Computed values

formula & symmetry & system & functional & remark & result \\
\hline
monoclinic Ga1 In1 O4 Zn1 & No. 10 & complex formed by a substitutional Si impurity at the Ga site and an In monovacancy, cation-ordered phase, lowest-total-energy configuration at each defect charge & hybrid DFT (HSE06) & the supercell may bias an open shell's anisotropy; not checked against measurements & formation energy shift per percent of tensile biaxial (001) strain, q = -1, at E$_F$ = E$_V$ 120 meV/%; ∂E$_{form}$/∂ε for [100] uniaxial loading with free lateral relaxation, tensile strain positive, charge -1, Fermi energy at the VBM 40 meV/% \\
cubic Y$_2$O$_3$ & No. 206 & complex formed by a substitutional Al impurity at the Y site and interstitial H, lowest-energy configuration for each charge state & DFT (r2SCAN) & the supercell may bias an open shell's anisotropy; not checked against measurements & minimum dE_f/dε over defect orientations for biaxial tensile strain in the (001) plane, q = +2, E$_F$ at the VBM 5 meV/%; (dE_f/dε_∥)_max over orientations, (001) biaxial strain, tension positive, q = +2, E$_F$ = E$_{VBM}$ 76 meV/%; lowest slope of formation energy vs. tensile strain among defect orientations, uniaxial stress along [110], charge +2, Fermi level at the valence band maximum -51 meV/%; maximum strain derivative of the defect formation energy over orientations, uniaxial tension along [110], charge state +2, Fermi level at the VBM 70 meV/% \\
periclase (MgO) & - & substitutional Pd impurity at the Mg site, lowest-energy configuration for each charge state & DFT (r2SCAN) & the supercell may bias an open shell's anisotropy; not checked against measurements & minimum dE_f/dε over defect orientations for biaxial tensile strain in the (001) plane, q = -1, E$_F$ at the VBM -195 meV/%; (dE_f/dε_∥)_max over orientations, (001) biaxial strain, tension positive, q = -1, E$_F$ = E$_{VBM}$ -61 meV/%; lowest slope of formation energy vs. tensile strain among defect orientations, uniaxial stress along [110], charge -1, Fermi level at the valence band maximum -93 meV/%; maximum strain derivative of the defect formation energy over orientations, uniaxial tension along [110], charge state -1, Fermi level at the VBM -29 meV/% \\
monoclinic HfO$_2$ & No. 14 & complex formed by a substitutional N impurity at the O site and a substitutional Ti impurity at the Hf site, lowest-energy configuration for each charge state & DFT (r2SCAN) & the supercell may bias an open shell's anisotropy; not checked against measurements & formation energy shift per percent of tensile biaxial (001) strain, q = +2, at E$_F$ = E$_V$ 86 meV/%; ∂E$_{form}$/∂ε for [100] uniaxial loading with free lateral relaxation, tensile strain positive, charge +2, Fermi energy at the VBM 52 meV/% \\
monoclinic ZrO$_2$ & - & substitutional Cr impurity at the Zr site, lowest-energy configuration for each charge state & DD-r2SCAN & the supercell may bias an open shell's anisotropy; not checked against measurements & formation energy shift per percent of tensile biaxial (001) strain, q = -2, at E$_F$ = E$_V$ -148 meV/%; ∂E$_{form}$/∂ε for [100] uniaxial loading with free lateral relaxation, tensile strain positive, charge -2, Fermi energy at the VBM -79 meV/% \\
beta-Si$_3$N$_4$ & - & complex formed by a substitutional B impurity at the Si site and a substitutional C impurity at the Si site, lowest-energy configuration for each charge state & hybrid DFT (HSE06) & the supercell may bias an open shell's anisotropy; not checked against measurements & formation energy shift per percent of tensile biaxial (001) strain, q = +1, at E$_F$ = E$_V$ 49 meV/%; lowest slope of formation energy vs. tensile strain among defect orientations, uniaxial stress along [100], charge +1, Fermi level at the valence band maximum -35 meV/%; maximum strain derivative of the defect formation energy over orientations, uniaxial tension along [100], charge state +1, Fermi level at the VBM 95 meV/% \\
hexagonal La2O3 & P-3m1 & Mn on La's site, in its lowest form at each charge & hybrid DFT (HSE06) & the supercell may bias an open shell's anisotropy; not checked against measurements & formation energy shift per percent of tensile biaxial (001) strain, q = -1, at E$_F$ = E$_V$ 75 meV/%; lowest slope of formation energy vs. tensile strain among defect orientations, uniaxial stress along [100], charge -1, Fermi level at the valence band maximum 11 meV/%; maximum strain derivative of the defect formation energy over orientations, uniaxial tension along [100], charge state -1, Fermi level at the VBM 13 meV/% \\
monoclinic Ga$_2$O$_3$ & - & substitutional Mn impurity at the Ga site, lowest-energy configuration for each charge state & DD-r2SCAN & the supercell may bias an open shell's anisotropy; not checked against measurements & formation energy shift per percent of tensile biaxial (001) strain, q = +1, at E$_F$ = E$_V$ 64 meV/%; ∂E$_{form}$/∂ε for [100] uniaxial loading with free lateral relaxation, tensile strain positive, charge +1, Fermi energy at the VBM 21 meV/% \\
α-quartz SiO$_2$ & No. 154 & complex formed by an O self-interstitial and an O self-interstitial, lowest-energy configuration for each charge state & hybrid DFT (HSE06) & the supercell may bias an open shell's anisotropy; not checked against measurements & formation energy shift per percent of tensile biaxial (001) strain, q = -1, at E$_F$ = E$_V$ -167 meV/%; lowest slope of formation energy vs. tensile strain among defect orientations, uniaxial stress along [100], charge -1, Fermi level at the valence band maximum -110 meV/%; maximum strain derivative of the defect formation energy over orientations, uniaxial tension along [100], charge state -1, Fermi level at the VBM -60 meV/% \\
monoclinic Hf1 O4 Zr1 & No. 7 & complex formed by a substitutional Al impurity at the Hf site and a substitutional C impurity at the O site, atomically ordered alloy, global-minimum geometry for each charge state q & hybrid DFT (HSE06) & the supercell may bias an open shell's anisotropy; not checked against measurements & formation energy sensitivity to equibiaxial tensile strain in the (001) plane for the defect with charge 0, ∂E$_{form}$/∂ε -8 meV/%; dE_f/dε (uniaxial stress ∥ [100], tensile ε > 0, q = 0) 29 meV/% \\
α-Al$_2$O$_3$ & - & substitutional Nb impurity at the Al site, lowest-energy configuration for each charge state & hybrid DFT (HSE06) & the supercell may bias an open shell's anisotropy; not checked against measurements & formation energy sensitivity to equibiaxial tensile strain in the (001) plane for the defect with charge 0, ∂E$_{form}$/∂ε -283 meV/%; dE_f/dε (uniaxial stress ∥ [100], tensile ε > 0, q = 0) -99 meV/% \\